Simulation summary

Formula	Space group	Case	Functional	Remark	Theoretical band gap [eV]	measured
monoclinic tin silicide (SnSi11)	Cm	under 6 GPa pressure	HSE06	doubtful: the step to a band edge, which was taken from another method's bands, may not hold here	0.47	-
rhombohedral LiBiO3 (lithium bismuthate)	R-3c	-	HSE06@PBE	-	1.88	LiBiO3 (Pccn): optical gap 1.8 eV (diffuse reflectance)
wurtzite GaN	P63mc	-2.4% uniaxial strain along [1-100]	HSE06@PBE	-	3.16	unstrained GaN (P63mc): band gap 3.39 eV (bulk)
monoclinic gold indium chloride (AuInCl4)	C2/m	-	PBE+D3(BJ)	-	0.87	-
monoclinic AlNbO4	C2/m	+1% uniaxial strain along [100], other dimensions held	HSE06@PBE	-	5.64	-
rhombohedral manganese zinc oxide (Mn3ZnO4)	R-3m	-	SCAN	-	0.00	-
low cristobalite (silicon(IV) oxide)	-	-	r²SCAN+D3(BJ)	-	6.45	SiO2 (phase not stated): band gap 9.0 eV (indirect)
PbSi5	P3m1	-	RPBE	-	0.00	-
tetragonal barium aluminum zirconium selenide (BaAl2ZrSe6)	I-42m	-	HSE06	-	0.22	-
monoclinic Nb6AsP5	Cm	ε = +2% along [001], all other strain components zero	PBE	-	0.00	-
tetragonal tantalum vanadium oxide (TaVO5)	I4mm	same cell size and shape as TaNbO5	PBE	doubtful: the gap is so narrow that the bands may be crossed or inverted	0.02	-
Ni3Au3Al2	R3m	at 20 GPa	PBE	-	0.00	-